Computed values

1. Li2Pd3Cu3 (112) surface (No. 47): RPA, on RPBE's structures H adsorption energy (RPA) -0.52 eV
2. PdSe2 (Pa-3), (100) surface: r2SCAN E_surf 0.3 J/m²
3. Ti4SnO10 (No. 2): r2SCAN electronic contribution to the dielectric constant 6.11, lowest zone-centre optical mode frequency -97 1/cm, maximum phonon frequency ω_max at Γ (with NAC) 809 1/cm
4. Nd2MnGaO6 (10-1) surface (No. 14): r2SCAN E_surf 1.3 J/m²
5. CaLaMgTaO6 (111) surface (No. 7): r2SCAN E_surf 1.4 J/m²
6. ZnAlAsS (No. 160), neutral Zn vacancy (VZn): r²SCAN+rVV10 vacancy-induced change in total magnetic moment 0.00 μ_B
7. CaGaGe (P63/mmc), (10-14) surface: r2SCAN WF 3.9 eV
8. Ho3Fe2Ni7 (No. 166): r²SCAN, from the Fermi surface average Drude plasma frequency 2.02 eV